According to DFT (LDA), Mn3Ni2AgP3 [Amm2] (-0.8% biaxial strain in the (001) plane) has a mean density of states in a window of roughly ±0.2 eV centred on E_F of 0.626 states/eV per atom, a spin polarisation of the electronic states near the Fermi level of -38.33 % and a largest atomic spin magnetic moment of 2.002 μB.
At the PBE+D3(BJ) level, ZrSnAs2I2 [P2/m] (+1% biaxial strain in the (100) plane) shows a mean density of states in a window of roughly ±0.2 eV centred on E_F of 0.608 states/eV per atom and a direction-averaged in-plane stress σ_ip (positive for tension) of 0.362 GPa.
At the DFT-PBEsol level, Pt5PdGe2Si [Amm2] (-1.5% strain applied along the [010] axis) shows a mean density of states in a window of roughly ±0.2 eV centred on E_F of 0.223 states/eV per atom, an elastic strain energy of 1.315 meV/atom and a σ (uniaxial, tension positive) of -1.768 GPa.
At the WC level, AuVC2O6 [R-3] shows a mean density of states in a window of roughly ±0.2 eV centred on E_F of 0.512 states/eV per atom, a spin polarisation of the electronic states near the Fermi level of 100 % and a largest atomic spin magnetic moment of 1.848 μB.
According to rev-vdW-DF2, HfZrCN [P2/m] (-0.5% strain applied along the [001] axis) has a mean density of states in a window of roughly ±0.2 eV centred on E_F of 0.252 states/eV per atom, an elastic strain energy of 0.434 meV/atom and a σ (uniaxial, tension positive) of -2.205 GPa.
According to DFT (LDA), Fe2CoNi [P2/m] (-2% strain applied along the [010] axis) has a mean density of states in a window of roughly ±0.2 eV centred on E_F of 0.963 states/eV per atom, a Fermi velocity averaged over the Fermi surface of 2.828 10⁵ m/s, a spin polarisation of the electronic states near the Fermi level of -67.54 % and a largest atomic spin magnetic moment of 2.689 μB.
At the DFT-PBEsol level, KCuVN2 [P-4m2] (+2% strain applied along the [110] axis) shows a mean density of states in a window of roughly ±0.2 eV centred on E_F of 0.387 states/eV per atom, a spin polarisation of the electronic states near the Fermi level of 54.56 %, a largest atomic spin magnetic moment of 0.902 μB, an elastic strain energy of 3.653 meV/atom and a σ (uniaxial, tension positive) of 4.192 GPa.
At the DFT (LDA) level, MoReSe4 [P-6m2] shows a mean density of states in a window of roughly ±0.2 eV centred on E_F of 0.621 states/eV per atom.
At the DFT-r2SCAN level, B2 ScAg [Pm-3m] shows a mean density of states in a window of roughly ±0.2 eV centred on E_F of 0.709 states/eV per atom, a Fermi velocity averaged over the Fermi surface of 5.276 10⁵ m/s, a polycrystalline shear modulus in the Voigt-Reuss-Hill approximation of 32.61 GPa, a VRH-averaged elastic modulus E of 87.24 GPa, an elastic tensor component C11 of 113.6 GPa and an elastic tensor component C12 of 77.38 GPa.
At the DFT (LDA) level, HfZrSi2 [P21/m] (+1% biaxial strain in the (001) plane) shows a mean density of states in a window of roughly ±0.2 eV centred on E_F of 0.247 states/eV per atom.
At the LAK level, VHfTa2Ge2 [Amm2] (at 6 GPa) shows a mean density of states in a window of roughly ±0.2 eV centred on E_F of 0.611 states/eV per atom.
At the DFT-PBEsol level, Sr2ZrTaO6 [P4/mmm] shows a mean density of states in a window of roughly ±0.2 eV centred on E_F of 0.209 states/eV per atom.
At the DFT-PBE level, Mn2SeTe [P-6m2] (-1.2% equibiaxial strain in (0001)) (remark: doubtful) shows a mean density of states in a window of roughly ±0.2 eV centred on E_F of 0.107 states/eV per atom.
According to DFT-PBE, VWN2 [R-3m] (remark: doubtful) has a mean density of states in a window of roughly ±0.2 eV centred on E_F of 0.788 states/eV per atom and a Fermi velocity averaged over the Fermi surface of 3.638 10⁵ m/s.
According to DFT-PBEsol, fcc copper (-3% equibiaxial strain in (110)) has a mean density of states in a window of roughly ±0.2 eV centred on E_F of 0.304 states/eV per atom and a Fermi velocity averaged over the Fermi surface of 10.78 10⁵ m/s.
At the MS2 level, HfTa4C5 (tetratantalum hafnium pentacarbide) [C2/m] shows a mean density of states in a window of roughly ±0.2 eV centred on E_F of 0.259 states/eV per atom.